DFT results

Task: estimate the PBEsol result for Si: the Si(001) surface with 1 Cl, 1 Ge and 3 Si added, structure facfaa.
Answer: E_rel (start = 0) -1.69 eV